Simulation summary

formula  symmetry  method  computed band gap [eV]
Al2InVSr2S8  #111  HSE06 hybrid DFT  2.68